Crystal; Space group; System; Functional; Remark; Electron effective mass m* [m_0]
Zr2Pb4Sb2O13; Imm2; 3 GPa; DFT-PBEsol; -; 0.35
ordered MoS1.25Se0.75; Cm; -2.4% equibiaxial strain in (100); GFN1-xTB (tight binding); doubtful: it relaxed to a cell whose proportions differ from the given one's by over 8%; 1.03
InBN2; P3m1; -; DFT-PBE; -; 0.16
half-Heusler ZnLiP; -; -; SCAN; doubtful: the result may have an error that comes from the set-up or the analysis; 0.32